* baddeleyite-type hafnium oxide, pair made of calcium at the hafnium position and titanium at the hafnium position, charge -2, atom: O with 1 Ti at 1.78 Å, 1 Hf at 2.13 Å and 1 Ca at 2.28 Å, 1.8 Å from the defect: r2SCAN ΔSCF (remark: such values missed their lab check) O 1s XPS chemical shift vs. the equivalent site in the defect-free crystal -0.52 eV, O 1s core-level shift with respect to the site-averaged pristine bulk value -0.76 eV, O 1s initial-state CLS vs. the equivalent site in defect-free bulk -0.19 eV, final-state contribution to the O 1s core-level shift relative to the same site in the perfect crystal -0.33 eV